Simulation summary

1. Te in P63mc: r²SCAN+rVV10 shifted to the HSE06 gap ordinary index n_o at 589 nm (E ⊥ c) 3.89, index of refraction for c-polarized light (589 nm) 4.87 [measured: Te (P3121): refractive index 4.93 (at 4300 nm, in the basal plane), refractive index 6.243 (single crystal, at 10600 nm, along c, interpolated between measured wavelengths)]
2. Na3CaEu2BiSb2 in Amm2, orthorhombic: r²SCAN+rVV10 shifted to the HSE06 gap refractive index n along [100] at λ = 589 nm 2.99, real part of the refractive index for E ∥ b at 589 nm 3.29, index of refraction for c-polarized light (589 nm) 3.05
3. C6H5FN2O in P21/c, monoclinic: r²SCAN+rVV10 shifted to the HSE06 gap 589 nm refractive index along an indicatrix axis inclined at 45° to a 1.48, real part of the refractive index for E ∥ b at 589 nm 1.86, n (λ = 589 nm, E at 44° to c) 2.26
4. CrBrCl in Cm: r²SCAN+U+rVV10 shifted to the HSE06 gap n (λ = 589 nm, E at 39° to c) 1.83, 589 nm refractive index along an indicatrix axis inclined at 44° to a 1.94, refractive index at 589 nm in a direction 4° from the b axis 2.00